Simulation summary

* hexagonal Hf$_4$ZnGeC$_2$ (P$\bar{6}$m2): DFT (PBEsol) single-crystal elastic constant C44 75.49 GPa, Poisson's ratio ν$_H$ in the Hill approximation 0.252, longitudinal sound velocity v$_l$ (polycrystalline) 4.774 km s⁻¹, speed of sound (shear waves, polycrystal) 2.749 km s⁻¹, Debye temperature from elastic constants 362.5 K
* TiNbRu6 (P4/mmm): PET-MAD-S 1.6 (machine-learned potential) single-crystal elastic constant C44 122.2 GPa, Poisson's ratio ν$_H$ in the Hill approximation 0.366, longitudinal sound velocity v$_l$ (polycrystalline) 5.466 km s⁻¹, speed of sound (shear waves, polycrystal) 2.511 km s⁻¹, Debye temperature from elastic constants 347.1 K
* hexagonal ZrNiCuAl (P$\bar{6}$m2): EAM (force field) single-crystal elastic constant C44 29.29 GPa, Poisson's ratio ν$_H$ in the Hill approximation 0.392, longitudinal sound velocity v$_l$ (polycrystalline) 4.650 km s⁻¹, speed of sound (shear waves, polycrystal) 1.962 km s⁻¹, Debye temperature from elastic constants 264.9 K
* cubic NbPt$_3$ (Pm$\bar{3}$m): DFT (LDA) single-crystal elastic constant C44 107.1 GPa, Poisson's ratio ν$_H$ in the Hill approximation 0.352, longitudinal sound velocity v$_l$ (polycrystalline) 4.742 km s⁻¹, speed of sound (shear waves, polycrystal) 2.266 km s⁻¹, Debye temperature from elastic constants 307.1 K
* Ag2Cu5Al (I4/mmm): MACE-MPA-0 (machine-learned potential) single-crystal elastic constant C44 69.98 GPa, Poisson's ratio ν$_H$ in the Hill approximation 0.343, longitudinal sound velocity v$_l$ (polycrystalline) 4.542 km s⁻¹, speed of sound (shear waves, polycrystal) 2.223 km s⁻¹, Debye temperature from elastic constants 309.7 K
* trigonal Hf$_2$Zr$_2$CN$_3$ (P$\bar{3}$m1): SevenNet-0 (machine-learned potential) single-crystal elastic constant C44 93.07 GPa, Poisson's ratio ν$_H$ in the Hill approximation 0.322, longitudinal sound velocity v$_l$ (polycrystalline) 6.228 km s⁻¹, speed of sound (shear waves, polycrystal) 3.194 km s⁻¹, Debye temperature from elastic constants 462.6 K
* cubic LaAlBr$_6$ (Fm$\bar{3}$m): PBEsol+SOC single-crystal elastic constant C44 6.31 GPa, Poisson's ratio ν$_H$ in the Hill approximation 0.320, longitudinal sound velocity v$_l$ (polycrystalline) 3.853 km s⁻¹, speed of sound (shear waves, polycrystal) 1.982 km s⁻¹, Debye temperature from elastic constants 195.4 K
* tetragonal LaLu$_2$In (P4/mmm): MACE-MPA-0 (machine-learned potential) single-crystal elastic constant C44 38.48 GPa, Poisson's ratio ν$_H$ in the Hill approximation 0.280, longitudinal sound velocity v$_l$ (polycrystalline) 3.034 km s⁻¹, speed of sound (shear waves, polycrystal) 1.677 km s⁻¹, Debye temperature from elastic constants 179.9 K